Task: estimate the HISS result for F on O's site next to interstitial H in monoclinic HfO2 (P21/c) (on the O site with 3 Hf neighbours at a mean 2.08 Å, net spin 0 μB at charge +2 and 1 μB at charge +1) (remark: one charge is never the lowest (negative U); the pair isn't bound at some charges).
Answer: configuration-coordinate difference ΔQ between the q = +2 and q = +1 equilibrium geometries 2.46 amu^½ Å and largest single-atom relaxation between charge states +2 and +1 0.20 Å

Task: estimate the r2SCAN result for a carbon interstitial (C_i) in β-Si3N4 (N↑ − N↓ equivalent to 1 μB at q = +3 and 0 μB at q = +2, higher-lying local minimum at q = +2).
Answer: configuration-coordinate difference ΔQ between the q = +3 and q = +2 equilibrium geometries 1.56 amu^½ Å and largest single-atom relaxation between charge states +3 and +2 0.22 Å

Task: estimate the HSE06 result for Cr on Si's site in α-quartz SiO2 (P3221) (net spin 1 μB at charge +1 and 2 μB at charge 0).
Answer: configuration-coordinate difference ΔQ between the q = +1 and q = 0 equilibrium geometries 1.46 amu^½ Å and largest single-atom relaxation between charge states +1 and 0 0.09 Å

Task: estimate the r2SCAN result for Sc on Si's site in diamond cubic Si (Fd-3m) (net spin 1 μB at charge 0 and 0 μB at charge -1).
Answer: configuration-coordinate difference ΔQ between the q = 0 and q = -1 equilibrium geometries 3.39 amu^½ Å and largest single-atom relaxation between charge states 0 and -1 0.40 Å